Calculated properties

Formula	Space group	Method	Plasma frequency [eV]	Root-mean-square Fermi velocity [×10⁵ m/s]	Electrical resistivity times electron MFP [×10⁻¹⁶ Ω m²]	Plasma frequency along the direction where it is lowest [eV]	Maximum plasma frequency [eV]	ρλ product along the best axis [×10⁻¹⁶ Ω m²]
Zr-Ti-Co compound Zr2Ti2Co	No. 12	r2SCAN meta-GGA	2.63	1.96	15.1	1.73	3.60	8.72
Sr-Pt-Bi compound Sr3PtBi3	No. 12	r2SCAN+rVV10	1.95	3.43	49.8	1.49	2.15	40.4
YAuP2	P4/nmm	r2SCAN meta-GGA	4.92	9.63	21.4	1.27	5.96	14.7
TbCuGe (terbium copper germanide)	No. 186	r2SCAN meta-GGA	2.57	4.87	41.8	1.63	2.92	32.6